{"compound": "corundum-type gallium(III) oxide", "system": "lanthanum on the gallium site (La_Ga), neutral, La relaxed off the site", "method": "r²SCAN", "La displacement from the ideal lattice site [Å]": 0.51}